DFT results

r²SCAN-D4//ωB97X-D3(BJ) (ωB97X-V for some structures) gives the Ni(dmap)2 + H → Ni(CH3N(CH2)CH2CH(CH3)O)(dmap) + H2 abstraction channel in the gas phase (dmap: 1-dimethylamino-2-propoxide) (remark: the same calculation in ωB97M-V missed its lab check on transition metals' reaction enthalpies; spin-contaminated) a heat of reaction ΔH at 298 K of -95.4 kJ/mol.